Crystal, Case, Theory, Remark, Average first-shell bond length of Al [Å], Average first-shell bond length of Hf [Å]
Al-doped polar orthorhombic HfO2 (Pca2₁) with Al on 12.5% of cation sites and charge-compensating vacancies on 3.12% of O sites, "(111) film at -2% biaxial strain, one quasi-random Hf28Al4O62 cell", r2SCAN+rVV10, a more distorted form of the stress-free polar phase is lower, 1.880, 2.103